Simulation summary

r²SCAN+rVV10 predicts that an isolated Mn adatom on F-terminated TiN(111) (a full F monolayer in place of the next N layer) (unreacted with the surface) (remark: this method missed its lab check; an idealized termination) has a −E_ads, relative to the free atom (positive for stable adsorption) of 0.15 eV.
B3LYP-D4/C-PCM predicts that the third transition state in the aqueous cleavage of the Si-C bond of SiF3-C≡CH (a cluster model of a low-k film, as made or after a plasma) by OH⁻ (3 further explicit waters, etchant at 1 mol/L, associative path; at this point: 2 H transfers) has a length of the Si–C bond to the leaving group of 3.763 angstrom and a magnitude of the imaginary vibrational frequency of 389 cm⁻¹.
rev-vdW-DF2 on r²SCAN+rVV10 geometries predicts that Cd adatom on free-standing graphene with a F-passivated six-atom pore (one ring missing), one F on each of the 6 rim atoms (remark: the same calculation in r2SCAN+rVV10 missed its lab check; a lower state that displaces an atom of the sheet isn't counted; a site away from the opening is lower) has a binding energy at the most stable site, relative to the free atom (positive = bound) of 0.09 eV and an energy of the lowest-energy site referenced to the adatom on the pristine sheet of 0.05 eV.
ωB97M-V/SMD//B3LYP-D4 predicts that the reaction of HF with Si(GeH3)(OH)2–GeH3 (model compound for SiGe) that cleaves the Si–Ge linkage in aqueous solution (6 further explicit waters, etchant at 1 mol/L, associative path) (remark: this method missed its lab check) has a Gibbs free energy of the product complex relative to the separated reactants at 25 °C of -95.6 kJ mol⁻¹.
GGA-PBEsol gives oxygen-vacancy-assisted migration of oxygen-site chlorine in rhombohedral perovskite lanthanum aluminium oxide (path: the lowest for long-range travel, charge +3) (remark: the pair may not be bound; an unconfirmed saddle; not checked against measurements) a diffusion energy barrier of 1.02 eV.
TASK predicts that interstitial H near the interface of HfO2 on Ge(001) (7.0 Å into the Ge from interface 1, the upper (001) face of Ge against HfO2, bonded to 2 Ge at charge +1, bonded to 1 Ge at charge -1) (remark: one site in one model; the same calculation in HSE06 missed its lab check) has a defect effective U parameter centered on charge state 0 of -0.22 eV.
rev-vdW-DF2 gives an ordered monolayer of the phosphonic acid C6H7O3P (R-PO(OH)2 → RPO3H* + H*, R = phenyl, H* on a surface anion) on bare tetragonal SrTiO3(001), TiO2-ended (3.3 molecules per nm², 1 per cell) (remark: this kind of calculation missed its lab check) a SAM thickness (uncoated surface's top atom to molecules' top atom, H atoms excluded) of 6.7 angstrom.
binary-encounter-Bethe (BEB) theory on Hartree-Fock orbitals with an ωB97M-V threshold predicts that gaseous InMe(NMe3) (name: methyl(trimethylamine)indium) (remark: this method missed its lab check) has a maximum total electron ionization cross section σ_max of 18.2 Å².
r²SCAN gives an O atom (neighbours Ga at 1.80 Å (which has 5 O), Zn at 2.00 Å (5 O), In at 2.12 Å (5 O); 3.04 Å from the defect) at an O vacancy (charge +2; the missing O was bonded to 2 Ga and 1 Zn; nearest metals Ga at 1.9 Å, Zn at 2.1 Å, Ga at 2.6 Å, Ga at 3.2 Å and Zn at 3.3 Å) in amorphous mixed oxide of indium, gallium and zinc in the atomic proportions 1:3:2 (remark: such values missed their lab check; a learned potential made the glass) an oxygen-17 quadrupolar coupling C_Q of 6.12 MHz and a quadrupole asymmetry parameter η of 0.67.
PBEsol on HSE06 geometries predicts that the complex formed by a hydrogen interstitial defect and a scandium substitutional on hafnium in ordered Hf0.5Zr0.5O2 (Pc) (polar orthorhombic phase, Hf and Zr in alternate (001) planes, charge +1, spin 1/2, about C1 symmetry, nucleus: O with 2 Zr at 2.04 to 2.14 Å and 1 Hf at 2.15 Å, 2.77 Å from the atom with the most spin) has an isotropic ¹⁷O HFCC of -3.28 MHz, a ¹⁷O anisotropic HFCC A_aniso (A∥ = A_iso + 2A_aniso) of -4.52 MHz, a ¹⁷O NQCC of 1.85 MHz and an atomic spin population (Voronoi partitioning) of 0.027 electrons.
HSE06 on r²SCAN geometries gives an O atom (bonded to 2 In and 2 Zn; 3.71 Å from the defect) at an O vacancy holding two H (charge +2; as one H on metal and a hydroxyl; the missing O was bonded to 2 In and 2 Zn; nearest metals Zn at 1.9 Å, In at 2.4 Å, Zn at 2.7 Å, In at 2.7 Å and Zn at 3.1 Å) in amorphous In-Zn mixed oxide with a molar In-to-Zn ratio of 1:2 (remark: such values missed their lab check; a learned potential made the glass) an oxygen-17 quadrupolar coupling C_Q of 2.99 MHz.
HSE06 on r²SCAN geometries gives an O atom (bonded to 3 In; 3.68 Å from the defect) at interstitial H (charge +1; as a hydroxyl; nearest metals Zn at 2.3 Å, In at 2.6 Å, In at 2.7 Å, In at 2.8 Å and In at 3.0 Å) in amorphous In-Zn mixed oxide with a molar In-to-Zn ratio of 2:1 (remark: such values missed their lab check; a learned potential made the glass) an oxygen-17 quadrupolar coupling C_Q of 3.75 MHz.
HSE06 at r²SCAN's lattice gives the complex formed by a hydrogen interstitial defect and a hafnium substitutional on lanthanum in hexagonal lanthanum sesquioxide (P-3m1) (charge 0, at a 4-fold site of O, Cs symmetry) an average H–La bond length (2 bonds of the defect H, 70-site supercell, single k-point) of 2.480 angstrom.
r²SCAN+rVV10 gives the band of the Si-O stretch of OH bonded to Si (mixed with the bend of OH bonded to Si; motion of the slab's own bonds; one mode per cell) at the reacting site before the step O-Hf(OMe)3* + H2S → O-Hf(OMe)2(SH)* + MeOH (earlier: Hf(OMe)4 monomer binds at O-H and loses OMe as MeOH) on hydroxylated (101) face of α-cristobalite SiO2 with 4.9 OH nm⁻² present as single silanols (1.6 nm² cell) (remark: such values missed their lab check in r2SCAN+rVV10) a harmonic frequency ω of 999 cm⁻¹.
ωB97M(2) with measured sublimation enthalpies predicts that the reaction CoH(PF3)4(g) + 7/6 (CH3)2NNH2(g) → Co(s) + 4 PF3(g) + HCN(g) + 4/3 CH4(g) + 4/3 NH3(g) (remark: the same calculation in ωB97M-V missed its lab check) has a ΔH(298 K) of reaction of 2.81 eV.
rev-vdW-DF2 predicts that the surface reaction *HCl → *Cl + *H on the Mo(321) surface already carrying 7.2 chlorine atoms per nm² (1.11 nm² cell) (remark: not checked against measurements) has a reaction energy with each species adsorbed separately of -2.06 eV.
r²SCAN gives nickel diffusing by the vacancy mechanism in osmium (Os) (P6_3/mmc) (on Os's site, paired with a vacancy of Os) (remark: not checked against measurements) a migration energy in the (001) plane of 2.82 eV, an E_m (3D), upper bound of 2.92 eV, an energy of the highest solute–vacancy exchange transition state above the lowest-energy solute–vacancy pair of 1.77 eV and a solute–vacancy binding enthalpy at 0 K (positive when the pair is bound) of 0.23 eV.
r²SCAN with half a core hole predicts that an O atom (of a hydroxyl; neighbours In at 2.12 Å (which has 5 O), In at 2.19 Å (6 O); H at 0.988 Å; 0.99 Å from the defect) at interstitial H (charge +1; as a hydroxyl; nearest metals In at 2.5 Å, In at 2.6 Å, In at 2.7 Å, In at 2.8 Å and In at 3.0 Å) in amorphous In2O3 (1 eV broadening, energy scale calibrated to ZnO's measured peak) (remark: such values missed their lab check; a learned potential made the glass) has a leading-edge position of the O K-edge XAS at σ_abs = 0.25 Mb of 532.88 eV, a centroid energy of the O K-edge absorption spectrum between 528 and 548 eV of 539.97 eV, a 1st peak energy in O K-XANES (of 2 peaks) of 534.4 eV and an E_peak (O K-edge XAS, 2nd of 2 peaks) of 541.1 eV.
DD-PBE0 on HSE06 geometries gives an osmium substitutional on silicon in beta-trisilicon tetranitride (charge +2, spin 1, about Cs symmetry, nucleus: Os with 4 N at 1.81 to 1.89 Å, part of the defect and with the most spin) (remark: transition-metal guests' couplings missed their lab check; the ground state is unsure; much of the isotropic part may be the PAW potential's error; the PAW potential made test molecules' isotropic parts too large; the orbital term is left out, and may be large; the isotropic part lacks core polarization) an isotropic part of the ¹⁸⁹Os hyperfine tensor of -267 MHz.
r²SCAN predicts that an O atom (bonded to 1 In, 1 Ga and 1 Zn; 2.71 Å from the defect) at an O vacancy holding one H (charge -1; as H on metal; the missing O was bonded to 2 In, 1 Ga and 1 Zn; nearest metals In at 1.7 Å, Ga at 2.0 Å, In at 2.4 Å, Zn at 2.7 Å and Zn at 3.4 Å) in amorphous InGaZnO4 with a low mass density of 4.75 g cm⁻³ (remark: such values missed their lab check; a learned potential made the glass; it may ionize in a larger cell; metals trap two of the electrons, and in HSE06 such forms are almost never as stable as charge +1) has an oxygen-17 quadrupolar coupling C_Q of 5.50 MHz and a quadrupole asymmetry parameter η of 0.10.
r²SCAN with HSE06 band edges gives a manganese substitutional on silicon in zircon-type ZrSiO4 (with the pure elements as reservoirs) (remark: not checked against measurements) a midgap formation energy of 4.53 eV and a ground-state defect charge for E_F − E_V = E_g/2 of 0.00 e.
harmonic transition-state theory on r²SCAN+rVV10//rev-vdW-DF2 predicts that the loss of one I atom from adsorbed SiCl2I2 to the Co/Si-terminated CoSi2(110) surface, leaving SiCl2I* and I* (remark: the same calculation in rev-vdW-DF2 missed its lab check on barriers) has a log10(k_1/s⁻¹), forward step, T = 200 °C of 9.4, a log10(k_1/s⁻¹), forward step, T = 300 °C of 10.0, a log10(k_1/s⁻¹), forward step, T = 400 °C of 10.5, a 300 °C reverse rate constant per site at unit coverages, log10(k/s⁻¹) of -5.4 and a base-10 logarithm of the reactive sticking coefficient at 300 °C of 0.0.
r²SCAN+rVV10//rev-vdW-DF2 gives MoO2Cl2* → MoO2Cl* + Cl* on H-precovered, Si-terminated tetragonal MoSi2(112) (7.3 H/nm²) (1.24 nm² cell) (remark: the same calculation in rev-vdW-DF2 missed its lab check on clean surfaces' barriers; the surface itself rearranges; the layer rearranges into a higher form than its reference, and a lower one may exist; an adsorbed state may be short-lived; it may split as it lands) an activation energy (E_a) relative to the adsorbed reactant state of 0.23 eV.
RPBE on r²SCAN geometries gives a sodium interstitial defect in hafnium(IV) carbide (HfC) (Fm-3m) (remark: not checked against measurements) a Na defect formation energy (reference: elemental bulk Na) of 8.94 eV.
r²SCAN gives decohesion between adjacent (10-10) planes in indium monophosphide (InP) (P6_3mc) (wurtzite structure, cut between atomic planes 2.41 Å apart, with In and P outermost on both sides) (remark: on a k-mesh that may miss the band edges) a computed band gap at a rigid opening of 1.4 Å of 0.55 eV, a computed band gap at a rigid opening of 1.9 Å of 0.43 eV, a computed band gap at a rigid opening of 2.6 Å of 0.36 eV and a computed band gap at a rigid opening of 3.6 Å of 0.35 eV.
LAK ΔSCF on r²SCAN geometries gives an O atom (of a hydroxyl; neighbours Ga at 1.90 Å (which has 3 O), Ga at 1.94 Å (5 O); H at 0.973 Å; 0.97 Å from the defect) at interstitial H (charge -1; as a hydroxyl; nearest metals Ga at 2.5 Å, Ga at 2.6 Å, In at 2.8 Å, In at 3.0 Å and In at 3.1 Å) in amorphous In-Ga mixed oxide with a molar In-to-Ga ratio of 1:2 (remark: a learned potential made the glass; metals trap two of the electrons, and in HSE06 such forms are almost never as stable as charge +1; includes a lasting rearrangement of the glass; without the cell's charged background, about 0.2 eV higher per unit of positive charge) an O 1s core-level shift (CLS) from the mean O binding energy in the pristine film of 1.26 eV.
a mean-field microkinetic model on r²SCAN+rVV10//rev-vdW-DF2 (worse than guessing on published processes) predicts that thermal ALD of Cu on Cu(111) from [CuI]3, then Si2H6 (doses: 10 Pa for 2 s then 100 Pa for 10 s, with 5 s purges) (remark: this model missed its lab check; growth may be false or begin too cold, as the functionals may put it too far downhill; self-limited growth, with solid Cu15Si4 favoured) has a net Cu growth per cycle at 300 °C of 0.44 atoms/nm² and a net Cu growth per cycle at 400 °C of 1.9 atoms/nm².
RPBE on r²SCAN geometries gives interstitial titanium diffusion in columbium carbide (NbC) (Fm-3m) (remark: not checked against measurements; the ideal crystal is unstable in this method) a migration barrier in all three dimensions of 0.70 eV and a highest saddle-point energy along the Ti diffusion path relative to bulk Ti of 8.05 eV.
HSE06 on r²SCAN geometries gives an O atom (bonded to 2 In and 2 Ga; 2.81 Å from the defect) at an O vacancy (charge 0; the missing O was bonded to 1 In and 2 Ga; nearest metals In at 1.4 Å, Ga at 1.8 Å, Ga at 2.3 Å, In at 3.5 Å and In at 3.5 Å) in amorphous mixed oxide of indium, gallium and zinc in the atomic proportions 3:1:1 (remark: such values missed their lab check; a learned potential made the glass; it may ionize in a larger cell) an oxygen-17 quadrupolar coupling C_Q of 2.62 MHz.
r²SCAN predicts that a Zn atom (bonded to 3 O; to 4 O without the defect; 2.57 Å from the defect) at an O vacancy (charge +2; the missing O was bonded to 1 Ga and 3 Zn; nearest metals Ga at 2.1 Å, Zn at 2.4 Å, Zn at 2.4 Å, Zn at 2.6 Å and Zn at 3.3 Å) in amorphous Ga-Zn mixed oxide with a molar Ga-to-Zn ratio of 1:2 (remark: not checked against measurements; a learned potential made the glass; includes a lasting rearrangement of the glass; without the cell's charged background, about 0.2 eV higher per unit of positive charge; with the core hole its sign may differ) has a ΔE_B(Zn 1s, initial state) with respect to the pristine-film Zn average of 0.58 eV and a Zn 1s BE shift (initial state only, same atom, defective minus pristine) of 0.34 eV.
ωB97X-D3(BJ) gives the transition state of the gas-phase ligand metathesis of NbI5 with BCl3 yielding NbClI4 and BCl2I (singlet path, step 2 of 2) a B-I internuclear distance for the bond formed in going from reactants to products of 2.19 angstrom and a B-I Mayer bond order (bond formed by the reaction) of 0.99.
rev-vdW-DF2//r²SCAN+rVV10 gives the reaction H2Se(g) → SeH* + H* (dissociative adsorption) at the two atoms of one dimer (bare As and bare As) on clean GaAs(001)-c(4×4)β surface (the dimer is the middle one of its block, 1.28 nm² cell) (remark: r2SCAN+rVV10 missed its lab check on barriers) an activation energy with respect to the adsorbed reactant of 0.95 eV, an energy of the transition state above the separated reactants of 0.74 eV, a reverse barrier height E_b,rev of 0.18 eV and an overall energy barrier (largest rise from any state to a later one) of 0.95 eV.